Calculations on a 2-atom W cluster on α-cristobalite SiO2(101) with 4.9 single silanols per nm² (unreacted with the surface) with rev-vdW-DF2 (remark: the same calculation in r2SCAN+rVV10 missed its lab check; may include a change of the surface itself; rests on an intact structure that is metastable against reacting with the surface) yield an energy of the heaped or upright form less the flat-lying form of -0.14 eV.
Calculations on a 3-atom Ir cluster on bare GaN(10-10) (unreacted with the surface) with rev-vdW-DF2 (remark: the same calculation in r2SCAN+rVV10 missed its lab check) yield an energy of the heaped or upright form less the flat-lying form of 1.25 eV.
Calculations on the Rh_2 cluster on fluorinated α-Al₂O₃(0001) (15.3 bridging F/nm²) (without surface reaction) with r2SCAN+rVV10 (remark: this method missed its lab check; the flat form isn't level) yield an energy of the heaped or upright form less the flat-lying form of -0.06 eV.
Calculations on Rh_2 on TiN(111) whose next N layer is fully replaced by NH (without surface reaction) with r2SCAN+rVV10 (remark: this method missed its lab check; rests on an intact structure that is metastable against reacting with the surface; an idealized termination; the flat form isn't level) yield an energy of the heaped or upright form less the flat-lying form of 0.34 eV.
Calculations on a 6-atom Ni cluster on Cu(111) (unreacted with the surface) with r2SCAN+rVV10 (remark: this method missed its lab check) yield an energy of the heaped or upright form less the flat-lying form of 0.26 eV.
Calculations on a 4-atom W cluster on bare β-Si3N4(0001) (unreacted with the surface) with HSE06+D3(BJ)//r2SCAN+rVV10 (remark: the same calculation in r2SCAN+rVV10 missed its lab check; the surface is metastable, as it has a lower form; the flat form isn't level) yield an energy of the heaped or upright form less the flat-lying form of -0.60 eV.
With r2SCAN+rVV10, we obtain for a 5-atom Sb cluster on bare monoclinic HfO2(-111) (unreacted with the surface) (remark: this method missed its lab check) an energy of the heaped or upright form less the flat-lying form of -0.12 eV.
Calculations on Sb_5 supported on CH₃-passivated Si(111), every top-layer Si atom capped by a single CH₃ (without surface reaction) with r2SCAN+rVV10 (remark: this method missed its lab check) yield an energy of the heaped or upright form less the flat-lying form of -0.82 eV.
With RPBE, we obtain for a supported Ir_2 cluster on bare WC(0001), W-terminated (without surface reaction) (remark: the same calculation in r2SCAN+rVV10 missed its lab check) an energy of the heaped or upright form less the flat-lying form of 3.92 eV.
With r2SCAN+rVV10, we obtain for a 6-atom Bi cluster on monolayer h-BN (unreacted with the surface) (remark: this method missed its lab check; the flat form may be barely stable, or a saddle) an energy of the heaped or upright form less the flat-lying form of -2.06 eV.
Calculations on a 5-atom W cluster on monolayer MoS2 (unreacted with the surface) with r2SCAN+rVV10 (remark: this method missed its lab check; rests on an intact structure that is metastable against reacting with the surface; the program warned about an electronic state; the flat form isn't level) yield an energy of the heaped or upright form less the flat-lying form of -2.30 eV.
With HSE06+D3(BJ)//r2SCAN+rVV10, we obtain for Ag6 cluster adsorbed on clean MgO(100) (without surface reaction) (remark: the same calculation in r2SCAN+rVV10 missed its lab check) an energy of the heaped or upright form less the flat-lying form of 0.13 eV.
Calculations on a 6-atom Ta cluster on Mo(110) (unreacted with the surface) with RPBE (remark: the same calculation in r2SCAN+rVV10 missed its lab check) yield an energy of the heaped or upright form less the flat-lying form of 1.13 eV.
With r2SCAN+rVV10, we obtain for a supported Re_2 cluster on a single layer of WSe₂ (without surface reaction) (remark: this method missed its lab check; rests on an intact structure that is metastable against reacting with the surface) an energy of the heaped or upright form less the flat-lying form of -0.66 eV.
With PBEsol, we obtain for a 4-atom rhodium cluster adsorbed on θ-TaN(0001) whose next N sites are all filled by NH (without surface reaction) (remark: the same calculation in r2SCAN+rVV10 missed its lab check; a lower flat form between the capping groups may have been missed; rests on an intact structure that is metastable against reacting with the surface; an idealized termination) an energy of the heaped or upright form less the flat-lying form of -1.74 eV.
Calculations on Ag ad-cluster of 4 atoms on Al(111) (without surface reaction) with RPBE (remark: the same calculation in r2SCAN+rVV10 missed its lab check) yield an energy of the heaped or upright form less the flat-lying form of 0.38 eV.
Calculations on Ir ad-cluster of 6 atoms on Ru(0001) (without surface reaction) with RPBE (remark: the same calculation in r2SCAN+rVV10 missed its lab check; a larger cell may hold a lower, longer shape) yield an energy of the heaped or upright form less the flat-lying form of 1.50 eV.
With RPBE, we obtain for Ru4 cluster adsorbed on clean ZrN(100) (without surface reaction) (remark: the same calculation in r2SCAN+rVV10 missed its lab check) an energy of the heaped or upright form less the flat-lying form of -0.03 eV.
Calculations on a 4-atom Rh cluster on graphene (unreacted with the surface) with r2SCAN+rVV10 in VASP (remark: this method missed its lab check) yield an energy of the heaped or upright form less the flat-lying form of -0.73 eV.